{"compound": "near-interfacial O_i defect in an a-SiO₂/a-InGaZnO₄ stack", "system": "site in a-SiO₂ at 1.6 Å from interface no. 2, bound to 2 O in the +2 state and to 2 Si in the -2 state", "method": "HSE06", "remark": "one site in one model; a metastable level; the defect moves or rebonds away from this site; not converged with the cell's size; this method missed its lab check", "Fermi level above the amorphous SiO₂ VBM at which charge states -1 and -2 have equal formation energy [eV]": 2.93, "trap depth below the conduction band of amorphous SiO₂, -1/-2 transition [eV]": 4.54}
{"compound": "an O vacancy near the interface of orthorhombic Hf0.5Zr0.5O2(100) on amorphous SiO2", "system": "1.8 Å into the orthorhombic Hf0.5Zr0.5O2 from interface 2, at a site bonded to 1 Hf + 2 Zr", "method": "HSE06", "remark": "one site in one model; a metastable level; this method missed its lab check", "Fermi level above the amorphous SiO₂ VBM at which charge states -1 and -2 have equal formation energy [eV]": 5.34, "trap depth below the conduction band of amorphous SiO₂, -1/-2 transition [eV]": 2.13}
{"compound": "an O vacancy near the interface of SiO2 on Si(001) under 1.5% biaxial tension", "system": "2.7 Å into the amorphous SiO2 from interface 1, at a site bonded to 2 Si", "method": "HSE06", "remark": "one site in one model; one charge is only metastable; not converged with the cell's size; this method missed its lab check", "Fermi level above the amorphous SiO₂ VBM at which charge states +2 and 0 have equal formation energy [eV]": 2.10, "trap depth below the conduction band of amorphous SiO₂, +2/0 transition [eV]": 5.37}
{"compound": "oxygen vacancy near the a-HfO₂/a-SiO₂ interface", "system": "3.1 Å from interface 1 in a-SiO₂, coordinated by 2 Si", "method": "HSE06", "remark": "one site in one model; this method missed its lab check", "Fermi level above the amorphous SiO₂ VBM at which charge states 0 and -1 have equal formation energy [eV]": 5.79, "trap depth below the conduction band of amorphous SiO₂, 0/-1 transition [eV]": 1.68, "Fermi level above the amorphous HfO₂ VBM at which charge states -1 and -2 have equal formation energy [eV]": 5.50, "trap depth below the conduction band of amorphous HfO₂, -1/-2 transition [eV]": 0.05, "Fermi level above the amorphous SiO₂ VBM at which charge states -1 and -2 have equal formation energy [eV]": 6.30, "trap depth below the conduction band of amorphous SiO₂, -1/-2 transition [eV]": 1.17}
{"compound": "oxygen vacancy near the interface between nitrided SiO₂ and the polar faces of 4H-SiC", "system": "0.6 Å into the amorphous SiO2 from interface 2, the C face, (000-1), of 4H-SiC against nitrided SiO2, at a site bonded to 1 C + 1 Si", "method": "HSE06", "remark": "one site in one model; one charge is only metastable; this method missed its lab check", "Fermi level above the amorphous SiO₂ VBM at which charge states 0 and -2 have equal formation energy [eV]": 6.68, "trap depth below the conduction band of amorphous SiO₂, 0/-2 transition [eV]": 0.79, "-1/-2 trap level above the valence band edge of 4H-SiC [eV]": 3.64, "-1/-2 charge-transition level with respect to the 4H-SiC CBM, positive below it [eV]": -0.51, "Fermi level above the amorphous SiO₂ VBM at which charge states -1 and -2 have equal formation energy [eV]": 5.92, "trap depth below the conduction band of amorphous SiO₂, -1/-2 transition [eV]": 1.56}
{"compound": "a Si dangling bond (backed by three O) near the interface of SiO2 on Si0.75Ge0.25(001) strained to Si", "system": "3.6 Å into the amorphous SiO2 from interface 2", "method": "HSE06", "remark": "one site in one model; one charge is only metastable; this method missed its lab check", "Fermi level above the amorphous SiO₂ VBM at which charge states 0 and -1 have equal formation energy [eV]": 5.77, "trap depth below the conduction band of amorphous SiO₂, 0/-1 transition [eV]": 1.70}